Crystal, Space group, System, Theory, Percentage of p-type resistivity from acoustic phonons [%], Hole density-of-states effective mass (HSE06 bands) [m0]
Be1 N1 Na1, P6̄m2, carriers: holes, "PBEsol, with HSE06's band energies", 15, 3.58
As1 Ca1 P1 Zn2, P3m1, carriers: holes, "PBEsol, with HSE06's band energies", 5, 0.31